First-principles data

- HfZr2Ru3(10-10) surface (P-3m1), 11.8 Å film: WC vacuum work function 3.09 eV
- Mn2Ga2Si(10-10) surface (P-3m1), 10.4 Å film: vdW-DF-cx magnetic moment 0.91 μB/atom
- RuRhTe4 (P21/c): PBEsol softest optical mode frequency at q = 0 (negative if unstable) 64.07 cm^-1
- RbScO2 (I-42d), substitutional yttrium on the scandium site (YSc), 1 in 8: DD-PBE0 calculated max. energy gap near E_F 6.351 eV, calculated energy separation between the highest filled and lowest empty states 6.351 eV
- BaPt4B4 (I4/m), Ga substituting for B, 1 in 12: HSE06 mean density of states in a window of roughly ±0.4 eV centred on E_F 0.197 states/eV per atom
- YNiIn2 (Cmcm), substitutional cobalt on the nickel site (CoNi), 1 in 8: r²SCAN lattice parameter along the a axis 4.302 angstrom, b lattice parameter 10.46 angstrom, c-axis lattice parameter 7.316 angstrom, average bond length at the dopant site (9 nearest neighbors) 2.798 angstrom, atomic volume change ΔΩ/Ω_0 -0.021 %
- diniobium trioxide(100) surface (C2/c), 8.2 Å film: HISS+SOC (remark: doubtful) calculated E_g^dir 0.402 eV
- YAgAl (P-62m), (10-10) surface, 18.6 Å film: r²SCAN surface energy γ 1.36 J/m2
- ordered GeS0.5Te0.5 (R3m), neutral tellurium-on-germanium antisite (TeGe) (6-fold site), 28-atom cell: PBEsol average outward displacement of the defect's nearest neighbors 0.182 angstrom, largest displacement magnitude among host-lattice atoms 0.368 angstrom
- Li5CuO4 (C2/m), Cd substituting for Cu, 1 in 7: BEEF-vdW (remark: doubtful: it includes the strain energy of another functional's geometry) ΔE_sub 0.64 eV
- Ba2BiI (R-3m), substitutional calcium on the barium site (CaBa), 1 in 14: LDA calculated max. energy gap near E_F 0.915 eV, calculated energy separation between the highest filled and lowest empty states 0.915 eV
- Sr2HfS4 (Pbam): PET-MAD-S 1.6 (machine-learned potential) cell volume per atom 25.0 A^3/atom